TiAuGa [P-6m2] was studied in PBEsol, where its B0 equals 147 GPa.